| crystal | space group | case | method | remark | calculated band gap [eV] | lab value |
|---|---|---|---|---|---|---|
| Rh₅Ni₄ | I4/mmm | - | r²SCAN | - | 0.00 | - |
| Sr₃PtIn₃Sn₂ | P6̄2m | - | HSE06 | - | 0.00 | - |
| AuAg4 | I4/m | (110) surface, 4.5 Å film | WC | - | 0.00 | - |
| Li₈SrCaBi₄ | P2/m | - | HSE06 | - | 0.89 | - |
| La₄PdAg₃ | P4/mmm | (110) surface, 13.2-Å-thick slab | r²SCAN+rVV10 | - | 0.00 | - |
| ScAuAg | - | thin film exposing the (100) face, thickness ~9 Å, Zn replacing the outermost Ag atoms | PBEsol | - | 0.00 | - |
| Ca₂Rh₂SnSiN₂ | P2₁/m | - | r²SCAN | - | 0.00 | - |
| SnS2 | P42/nmc | - | HISS | - | 2.56 | SnS2 (P-3m1): band gap = 2.28 eV (single crystal, 300 K, indirect, XPS and IPES) |
| Na₂CdSTe | P3m1 | (112̄0) surface, 4.6-Å-thick slab | LDA | - | 1.98 | - |
| AuSn₂Sb | R3̄m | - | HISS | - | 0.00 | - |
| MnPdCo₃Ni₃ | Pm | - | r²SCAN | - | 0.00 | - |
| BaSrMgPd | R3m | (11-20) surface, 6.9 Å film | r²SCAN | - | 0.00 | - |
| K₂Na₂SeTe | P4mm | - | HSE06 | - | 2.81 | - |
| Ge3Si2C | I-4m2 | (100) surface, 5.5 Å film, hydrogen-capped | HSE06 | - | 1.21 | - |
| ScHf₃Te₈ | C2/m | two-dimensional structure, 2L | rVV10 | - | 0.00 | - |
| K₂NaCrF₆ | Fm3̄m | - | N12 | - | 2.50 | - |
| Ga₅PSb₄ | Imm2 | - | sX-LDA | - | 0.35 | - |
| copper aluminium diselenide (CuAlSe₂) | P4₂/m | (101) surface, 12.5-Å-thick slab | HSE06 | - | 3.52 | bulk CuAlSe2 (chalcopyrite, I-42d): band gap = 2.7 eV (298 K) |
| CsRbTe3 | Cmc21 | - | r²SCAN | - | 0.85 | - |
| Si₄C₃Ge | Pmn2₁ | (100) surface, 8.0-Å-thick slab | v2-sregTM | - | 0.33 | - |
| cobalt tellurite (CoTeO₃) | Pnma | (100) surface, 12.0-Å-thick slab | HISS | not the ground state | 4.40 | - |
| CdZnO₂ | Cmc2₁ | (010) surface, 19.0-Å-thick slab | HSEsol | - | 1.09 | - |
| PtIn4 | P4/nbm | (101) surface, 4.3 Å film | r²SCAN | - | 0.00 | - |
| TaNb₂Mo₃ | Amm2 | (010) surface, 9.6-Å-thick slab | WC | - | 0.00 | - |
| MgLaY | I4mm | (100) surface, 5.6-Å-thick slab | HSEsol | - | 0.00 | - |
| ScPdSi | - | thin film exposing the (112̄0) face, thickness ≈ 11 Å, indices referred to the ordered cell | vdW-DF3-opt1 | - | 0.00 | - |
| K₅H₃F₂ | C2/m | (100) surface, 11.1-Å-thick slab | HSE06 | - | 2.60 | - |
| CaIrAl₃Ga₃ | P4mm | - | HSE06 | - | 0.00 | - |
| VCoSi | Pnma | - | optPBE-vdW | - | 0.00 | - |
| YMnFeGe₂ | - | thin film exposing the (100) face, thickness ~8 Å, Re replacing the outermost Mn atoms | HSE06 | - | 0.00 | - |
| CaPtP | Pmc2₁ | (110) surface, 11.5-Å-thick slab | LDA | doubtful: the gap is so narrow that the bands may be crossed or inverted | 0.03 | - |
| Mn₄NiAuN₂ | P6̄m2 | (112̄0) surface, 5.6-Å-thick slab | HSEsol | - | 0.00 | - |